Simulation summary

Sc3CoIn2 (P4/mmm), (110) facet, 4.5 Å film by r²SCAN => work function 3.79 eV
PtPdSn4 (P4/mmm), Ag substituting for Pt, 1 in 4 by r²SCAN => substitution energy 1.80 eV
Sc2SnN (P63/mmc), neutral native N interstitial (N_i), 32-atom cell by r²SCAN => density of states within about 0.4 eV of the Fermi level 0.340 states/eV per atom
tetragonal Cu3AsS4, Sn incorporated on the Cu sublattice (Sn_Cu) (site 1 of 2), 1 in 12 by PBEsol => substitution energy 0.87 eV
L12 TaIr3, Cd incorporated on the Ta sublattice (Cd_Ta), 1 in 8 by PET-OMAD-S (machine-learned potential) => substitution energy 3.13 eV
Ta3Nb2Au (P4/mmm), neutral He interstitial (He_i), 24-atom cell, from the pure elements by HSE06 (remark: doubtful: it includes the strain energy of another functional's geometry) => formation energy 3.15 eV
HfZr2Se2Te4 (Cm), sheet, 1 layer by rVV10 => cleavage energy 0.40 J/m2
Ca4Mg3 (R-3), neutral native Ca interstitial (Ca_i), 28-atom cell, Ca-rich by HSE06 (remark: doubtful: it includes the strain energy of another functional's geometry) => formation energy 1.40 eV
Y2Sc2Ge2N (I4/mmm) by PBEsol => elastic constant C33 192.3 GPa, elastic constant C44 47.53 GPa, Poisson's ratio (Hill average) 0.229, longitudinal speed of sound in a polycrystal 6.024 km/s, transverse speed of sound in a polycrystal 3.571 km/s, elastic Debye temperature 438.1 K
PbGaBO4 (Pnma), neutral Ga vacancy defect (Vac_Ga), 28-atom cell by SOGGA => net spin moment of the cell 2.997 μB, largest spin moment on one atom 0.483 μB
PtCu6Zn (P4/mmm), neutral Cu vacancy (site 1 of 2), 32-atom cell by r²SCAN => density of states within about 0.4 eV of the Fermi level 0.276 states/eV per atom
HfZrBiSb, slab cut parallel to the (11-20) plane, about 10 Å thick, with As for the outermost Bi by r²SCAN => density of states within about 0.2 eV of the Fermi level 0.667 states/eV per atom
Al4PAs3 (P3m1), (11-20) facet, 9.9 Å film by WC => electron affinity 3.91 eV
Rb2Ba3Cu2Sb2S10 (P-1), Cl incorporated on the S sublattice (Cl_S) (next to 1 Sb), 1 in 20 by vdW-DF2 => net spin moment of the cell 1.001 μB, largest spin moment on one atom 0.241 μB
Mg2Pd4Pt2B (I4/mmm) by r²SCAN => density 11.07 g/cm³, mean distance to the nearest neighbour 2.243 Å, lattice constant a 5.734 Å, lattice constant c 7.986 Å, mean distance from Pt to its nearest neighbour 2.053 Å, mean distance from Pd to its nearest neighbour 2.084 Å
Na3Ca2BiO6 (Fddd), (001) facet, 14.9 Å film by MACE-MPA-0 (machine-learned potential) => surface energy 0.87 J/m2
CaScAu4, (110) film, about 10 Å thick, with Pd for the outermost Au by r²SCAN (remark: doubtful) => density of states within about 0.2 eV of the Fermi level 0.426 states/eV per atom
Na2ThAg2Se4 (C2/m), (001) surface, 13.9 Å film by HISS => electron affinity 2.25 eV
SrYAuSe3 (P21/m), (010) facet, 6.1 Å film by r2SCAN+D3(BJ) => surface energy 0.98 J/m2
YFeB (P4/nmm), (100) facet, 7.0 Å film by PBEsol => work function 3.80 eV
RuS, neutral S vacancy in a sheet, 36-atom cell, Ru-rich by PBEsol => formation energy 3.98 eV
Sc2HfIr3 (P4/mmm) by PBEsol => density of states within about 0.2 eV of the Fermi level 0.372 states/eV per atom
La3NiCu3 (C2/m) by SOGGA => density of states within about 0.4 eV of the Fermi level 0.782 states/eV per atom
Zr5Sb3S (P-31m), neutral Zr vacancy defect (Vac_Zr) (17-fold site), 54-atom cell by PBEsol => density of states within about 0.4 eV of the Fermi level 0.553 states/eV per atom